DFT results

r²SCAN run on InGaZnO4 (amorphous, low density, 5.53 g/cm³), Zn atom (neighbours O at 1.95 and 2.02 Å; H at 1.75 Å; nearest metal In at 2.54 Å; 1.55 Å from the defect) at an O vacancy holding one H (charge -1; as H on metal; the missing O was bonded to 2 In, 1 Ga and 1 Zn; nearest metals Zn at 1.6 Å, In at 2.0 Å, In at 2.7 Å, Ga at 3.3 Å and Zn at 3.4 Å) (remark: not checked against measurements; a learned potential made the glass; metals trap two of the electrons, and in HSE06 such forms are almost never as stable as charge +1; includes a lasting rearrangement of the glass; without the cell's charged background, about 0.2 eV higher per unit of positive charge; with the core hole its sign may differ) finished: initial-state Zn 1s core-level binding energy shift relative to the Zn average in the defect-free film = 0.92 eV, Zn 1s binding energy shift in the initial-state approximation, relative to the same atom without the defect = -0.12 eV